Simulation summary

With HSE06 on r²SCAN+rVV10 geometries, we obtain for monoclinic (P21/c) Hf0.5Zr0.5O2 with Zn on 6.25% of the cation sites and compensating vacancies on 3.12% of the O sites (stress-free, one quasi-random Hf15Zr15Zn2O62 cell) (remark: not checked against measurements) a highest occupied level relative to that of the polar Pca2_1 phase, aligned at the anions of -0.01 eV and a CBM relative to the polar Pca21 phase's CBM, anion-aligned of -0.14 eV.
With HSE06 on r²SCAN+rVV10 geometries, we obtain for Y-doped monoclinic ZrO₂ (P21/c) with 6.25% of cation sites doped, charge-compensating O vacancies on 1.56% of O sites and uncompensated O vacancies on a further 1.56% (fully relaxed, single Zr₃₀Y₂O₆₂ SQS) (remark: not checked against measurements) a highest occupied level relative to that of the polar Pca2_1 phase, aligned at the anions of -0.14 eV and a CBM relative to the polar Pca21 phase's CBM, anion-aligned of 0.05 eV.
With HSE06 on r²SCAN+rVV10 geometries, we obtain for (La, Ta)-codoped t-Hf₀.₅Zr₀.₅O₂ (P42/nmc) with dopants on 12.5% and 12.5% of cation sites, respectively (fully relaxed, single Hf₁₂Zr₁₂La₄Ta₄O₆₄ SQS) (remark: not checked against measurements; the polar phase is strongly distorted; the tetragonal cell is distorted, and is tetragonal only on average) a highest occupied level relative to that of the polar Pca2_1 phase, aligned at the anions of 0.03 eV and a CBM relative to the polar Pca21 phase's CBM, anion-aligned of -0.01 eV.
With HSE06 on r²SCAN+rVV10 geometries, we obtain for Sn-substituted Pbca HfO₂ (antipolar orthorhombic), Sn/(all cations) = 12.5% (fully relaxed, single Hf₂₈Sn₄O₆₄ SQS) (remark: not checked against measurements) a highest occupied level relative to that of the polar Pca2_1 phase, aligned at the anions of -0.12 eV and a CBM relative to the polar Pca21 phase's CBM, anion-aligned of -0.02 eV.
Calculations on monoclinic HfO₂ of space group P21/c doped with Gd (12.5% of cation sites) and Ge (6.25% of cation sites), compensated by vacancies on 3.12% of O sites (fully relaxed, single Hf₂₆Gd₄Ge₂O₆₂ SQS) with HSE06 on r²SCAN+rVV10 geometries (remark: not checked against measurements; a more distorted form of the stress-free monoclinic phase is lower; 4f levels left out) yield a highest occupied level relative to that of the polar Pca2_1 phase, aligned at the anions of -0.03 eV and a CBM relative to the polar Pca21 phase's CBM, anion-aligned of -0.06 eV.
Calculations on Al-doped antipolar o-ZrO₂ (Pbca), Al on 6.25% of cation sites, 1.56% compensating and 3.12% uncompensated V_O as fractions of O sites (fully relaxed, single Zr₃₀Al₂O₆₁ SQS) with HSE06 on r²SCAN+rVV10 geometries (remark: not checked against measurements) yield a highest occupied level relative to that of the polar Pca2_1 phase, aligned at the anions of -0.19 eV and a CBM relative to the polar Pca21 phase's CBM, anion-aligned of 0.24 eV.
Calculations on monoclinic HfO₂, space group P21/c, with Gd on 12.5% and Nb on 12.5% of cation sites (fully relaxed, single Hf₂₄Gd₄Nb₄O₆₄ SQS) with HSE06 on r²SCAN+rVV10 geometries (remark: not checked against measurements; 4f levels left out) yield a highest occupied level relative to that of the polar Pca2_1 phase, aligned at the anions of -0.01 eV and a CBM relative to the polar Pca21 phase's CBM, anion-aligned of -0.19 eV.
Calculations on the tetragonal (P42/nmc) phase of HfO₂ doped with Lu on 18.8% of cation sites, with 4.69% of the O sites vacant for charge compensation (fully relaxed, single Hf₂₆Lu₆O₆₁ SQS) with HSE06 on r²SCAN+rVV10 geometries (remark: not checked against measurements; the polar phase is strongly distorted; a more distorted form of the stress-free polar phase is lower; the tetragonal cell is distorted, and is tetragonal only on average; nearer to cubic than to tetragonal) yield a highest occupied level relative to that of the polar Pca2_1 phase, aligned at the anions of 0.04 eV and a CBM relative to the polar Pca21 phase's CBM, anion-aligned of 0.26 eV.
With HSE06 on r²SCAN+rVV10 geometries, we obtain for P42/nmc ZrO₂ containing 3.12 cation% Gd, 3.12 cation% Ga and compensating vacancies on 1.56% of O sites (fully relaxed, single Zr₃₀GdGaO₆₃ SQS) (remark: not checked against measurements; 4f levels left out) a highest occupied level relative to that of the polar Pca2_1 phase, aligned at the anions of -0.17 eV and a CBM relative to the polar Pca21 phase's CBM, anion-aligned of 0.37 eV.
Calculations on monoclinic Hf₀.₅Zr₀.₅O₂ of space group P21/c doped with Y (3.12% of cation sites) and Ga (3.12% of cation sites), compensated by vacancies on 1.56% of O sites (fully relaxed, single Hf₁₅Zr₁₅YGaO₆₃ SQS) with HSE06 on r²SCAN+rVV10 geometries (remark: not checked against measurements) yield a highest occupied level relative to that of the polar Pca2_1 phase, aligned at the anions of 0.00 eV and a CBM relative to the polar Pca21 phase's CBM, anion-aligned of 0.15 eV.
Calculations on monoclinic (P21/c) ZrO2 with Mn on 3.12% of the cation sites and compensating vacancies on 1.56% of the O sites (stress-free, one quasi-random Zr31MnO63 cell) with HSE06 on r²SCAN+rVV10 geometries (remark: not checked against measurements) yield a highest occupied level relative to that of the polar Pca2_1 phase, aligned at the anions of 0.20 eV and a CBM relative to the polar Pca21 phase's CBM, anion-aligned of -0.03 eV.
With HSE06 on r²SCAN+rVV10 geometries, we obtain for tetragonal (P42/nmc) HfO₂ doped with 3.12 at.% Ti (cation basis) (fully relaxed, single Hf₃₁TiO₆₄ SQS) (remark: not checked against measurements) a highest occupied level relative to that of the polar Pca2_1 phase, aligned at the anions of -0.16 eV and a CBM relative to the polar Pca21 phase's CBM, anion-aligned of 0.39 eV.
Calculations on HfO₂ (Pbcn, SG 60) with aluminum at 18.8% of cation sites, charge neutrality being kept by oxygen vacancies at 4.69% of oxygen sites (fully relaxed, single Hf₂₆Al₆O₆₁ SQS) with HSE06 on r²SCAN+rVV10 geometries (remark: not checked against measurements; the polar phase is strongly distorted) yield a highest occupied level relative to that of the polar Pca2_1 phase, aligned at the anions of -0.27 eV and a CBM relative to the polar Pca21 phase's CBM, anion-aligned of -0.24 eV.
Calculations on Mg-doped antipolar orthorhombic Pbca ZrO₂ with 9.38% Mg on the cation sites and 4.69% charge-compensating O vacancies on the O sites (fully relaxed, single Zr₂₉Mg₃O₆₁ SQS) with HSE06 on r²SCAN+rVV10 geometries (remark: not checked against measurements; a more distorted form of the stress-free polar phase is lower) yield a highest occupied level relative to that of the polar Pca2_1 phase, aligned at the anions of -0.16 eV and a CBM relative to the polar Pca21 phase's CBM, anion-aligned of 0.03 eV.
With HSE06 on r²SCAN+rVV10 geometries, we obtain for antipolar orthorhombic (Pbca) HfO₂ where Mo fills 12.5% and charge-compensating vacancies fill 6.25% of the cation sites (fully relaxed, single Hf₂₆Mo₄O₆₄ SQS) (remark: not checked against measurements) a highest occupied level relative to that of the polar Pca2_1 phase, aligned at the anions of -0.02 eV and a CBM relative to the polar Pca21 phase's CBM, anion-aligned of -0.61 eV.
With HSE06 on r²SCAN+rVV10 geometries, we obtain for (Gd, Ta)-codoped t-HfO₂ (P42/nmc) with dopants on 3.12% and 3.12% of cation sites, respectively (fully relaxed, single Hf₃₀GdTaO₆₄ SQS) (remark: not checked against measurements; 4f levels left out) a highest occupied level relative to that of the polar Pca2_1 phase, aligned at the anions of -0.14 eV and a CBM relative to the polar Pca21 phase's CBM, anion-aligned of 0.15 eV.